antipolar orthorhombic (Pbca) ZrO2 with Mg on 3.12% of the cation sites and compensating vacancies on 1.56% of the O sites (clamped to the polar phase's (001) plane at +2% biaxial strain, in its own lowest orientation, one quasi-random Zr31MgO63 cell) was studied in r2SCAN+rVV10, where its effective number of nearest neighbors of Mg equals 5.7, its mean Mg bond length equals 2.152 Å, its effective number of nearest neighbors of Zr equals 6.7, its mean Zr bond length equals 2.158 Å, its effective number of nearest neighbors of O equals 3.4 and its mean O bond length equals 2.156 Å.

Mg-doped polar orthorhombic HfO2 (Pca2₁) with Mg on 3.12% of cation sites and charge-compensating vacancies on 1.56% of O sites (-3% biaxial strain relative to the polar phase's (111) plane, lowest-energy orientation for this phase, one Hf31MgO63 SQS cell) was studied in r2SCAN+rVV10, where its effective number of nearest neighbors of Mg equals 5.5, its mean Mg bond length equals 2.066 Å, its effective number of nearest neighbors of Hf equals 6.7, its mean Hf bond length equals 2.107 Å, its effective number of nearest neighbors of O equals 3.4 and its mean O bond length equals 2.105 Å.